Task: estimate the r2SCAN+rVV10 result for rhombohedral cobalt perchlorate (Co(ClO4)2) [#148].
Answer: volume 12.5 A^3/atom

Task: estimate the r2SCAN+rVV10 result for tetragonal ZnLa2As4 [#119].
Answer: volume 23.6 A^3/atom

Task: estimate the HSEsol result for tetragonal Sn8Be7MgSb16 [#82].
Answer: volume 27.9 A^3/atom

Task: estimate the r2SCAN meta-GGA result for tetragonal Pr3Si2 [#127].
Answer: volume 27.2 A^3/atom